DFT results

WC predicts that Fe3Mn in Pm-3m (remark: doubtful) has an electronic DOS in a window of about ±0.4 eV centered on the Fermi energy of 1.554 states/eV per atom.

LDA predicts that B substituting for C (site 1 of 3) in Nb4RuAlC2 in P-3m1 (25% B) (remark: doubtful: the average over energy may be far from the value at the Fermi level itself, and can even change the other way) has an electronic DOS in a window of about ±0.4 eV centered on the Fermi energy of 0.479 states/eV per atom.

rev-vdW-DF2 gives a neutral Fe interstitial in FeI2 in P-3m1 (24-atom cell) an electronic DOS in a window of about ±0.4 eV centered on the Fermi energy of 0.968 states/eV per atom, an electron spin polarization in an energy window around EF of -27.28 %, a net μ_spin per cell of 5.298 μB and a max. atomic spin moment ms of 3.313 μB.

GGA-PBEsol gives Sb substituting for Si (site 3 of 6) in Ti2ZrNbSi8 in Cm (1 in 32) an electronic DOS in a window of about ±0.4 eV centered on the Fermi energy of 0.373 states/eV per atom.